compound  space group  case  method  remark  extinction coefficient at 589 nm
SnHgSe2  Pmmn  -  LDA  doubtful  3.367
SnCdSe<sub>2</sub>  Pmmn, No. 59  constrained to the SnZnSe<sub>2</sub> lattice  r²SCAN+rVV10  doubtful  1.897